Computed values

DD-RSH-CAM run on BiSbTe3 (P2/m, monoclinic), Re atom occupying a Sb lattice site, alloy with an ordered atomic arrangement finished: distance from the Re atom to its nearest neighbour, Te (charge +1) = 2.76 Å, displacement of the Re atom from the lattice site (charge +1) = 0.22 Å, distance from the Re atom to its nearest neighbour, Te (charge 0) = 2.72 Å, displacement of the Re atom from the lattice site (charge 0) = 0.20 Å
DD-RSH-CAM run on tellurobismuthite (bismuth telluride), Re atom occupying a Bi lattice site finished: distance from the Re atom to its nearest neighbour, Te (charge +1) = 2.75 Å, displacement of the Re atom from the lattice site (charge +1) = 0.28 Å, distance from the Re atom to its nearest neighbour, Te (charge 0) = 2.73 Å, displacement of the Re atom from the lattice site (charge 0) = 0.28 Å